Compound, Space group, Case, Functional, Result
YNiO3, R-3c, -, PBEsol+U, DOS within ~0.2 eV of EF 0.335 states/eV per atom
CoSi2Zr2, C2/m, +0.8% uniaxial strain along [010], DFT-PBEsol, volume 16 Å^3/atom